Simulation summary

formula & space group & case & functional & remark & change in relaxed work of separation per Cr atom (bulk-to-surface segregation energy, negative if embrittling) [eV] & relative change in relaxed W$_{sep}$ vs. the pure crystal [%] \\
\hline
Cu & No. 225 & decohesion at a (111) layer of chromium atoms substituting for copper, Cr coverage 4.52 atoms nm⁻² or 1 per 4 primitive 1×1 cells, no net cell charge, cleavage through a 2.06 Å interlayer gap & RPBE on rescaled r²SCAN geometries & the same calculation in r2SCAN missed its lab check & 0.11 & 3.3 \\